Simulation summary

CuAl2-type Cr2B
functional: LDA
calculated bandgap: 0.00 eV
experimental value: band gap = 0 eV (tetragonal, metallic, no gap)

zinc-blende SiGe in F-43m
functional: HSE06
calculated bandgap: 1.13 eV
experimental value: Si0.5Ge0.5 (alloy, amorphous): optical gap = 1.43 eV (film, hydrogenated a-Si,Ge:H, about 50 at.% Ge, magnetron sputtered, Tauc plot)

Cr2V5Nb5 in Pmmm, #47, (1,1) superlattice
functional: r2SCAN
calculated bandgap: 0.00 eV

RuNiSrGe2 in I-4m2, #119
functional: PBEsol
calculated bandgap: 0.00 eV

WMoBa2O8 in P2/c, #13, (2,2) superlattice
functional: HSE06
calculated bandgap: 5.55 eV

W2TiN in P4/nmm, #129
functional: HSE06
remark: doubtful: the cell isn't fully relaxed
calculated bandgap: 0.00 eV

NbTaS4 in P-3m1, #164, (1,1) superlattice
functional: LDA
calculated bandgap: 0.00 eV

CoRh2W in Ama2, #40
functional: HSE06
calculated bandgap: 0.00 eV